Computed values

orthorhombic AuNbZn$_{2}$ [Cmmm, no. 65] by optB88-vdW → calculated band-gap energy 0.00 eV
trigonal InSbSn [P3m1, no. 156], uniaxial [0001] strain of +1.5% by OFR2 → density of states N(E) averaged over approximately E$_{F}$ ± 0.2 eV 0.386 states/eV per atom, average electron speed at the Fermi level 8.988 10⁵ m/s, uniaxial stress σ (positive in tension) 0.475 GPa
Ga5NP4 [R3m] by GFN1-xTB (tight binding) → V/N 20.7 Å³/atom
orthorhombic PbSe$_{3}$TeZn$_{3}$ [Pmm2, no. 25] by HISS → calculated min. direct gap 2.077 eV
hexagonal Mo$_{2}$P$_{3}$ [P-6m2, no. 187] by HSE06 hybrid DFT (remark: doubtful: it includes the strain energy of another functional's geometry) → enthalpy of formation -0.63 eV atom⁻¹
hexagonal CuGaMn [P6$_{3}$/mmc, no. 194], ε$_{biax}$ = +0.8% in the (11-20) plane by SevenNet-l3i5 (machine-learned potential) → energy difference ΔE with respect to the unstrained lattice 0.646 meV/atom, average in-plane stress (tensile positive) 0.899 GPa
tetragonal Au$_{2}$InY$_{3}$ [P4/mmm, no. 123], (100) in-plane biaxial strain of +2%, no out-of-plane cell relaxation by HSE06 hybrid DFT → frequency of the lowest Γ-point optical mode (negative values denote imaginary frequencies) 40.89 cm^-1
cubic F$_{6}$InY [Fm-3m, no. 225] by MS-B86bl → V/N 19.7 Å³/atom